Simulation summary

With transition-state theory on r2SCAN+rVV10, we obtain for the reaction Si-N + H2S → Si-SH + H-N of one molecule with one Si-N bond in hydrogenated amorphous silicon carbonitride (SiCN:H) with 39% H (modelled as Si36N22C28H54) (at one 1.79 Å bond picked for a low product, with the attacked Si bonded to 4 N, and the leaving N to 3 Si at angles of 112° and 127° to the bond) (remark: not checked against measurements; the glass is a bond-switching model; may be several orders of magnitude too high; no tunnelling or back reaction) a log10 of the rate constant in s⁻¹ (once the molecule is beside the bond, 25 °C) of -62.7 and a log10 of the rate per bond in s⁻¹ (in equilibrium with the gas at 1 bar, 25 °C) of -63.4.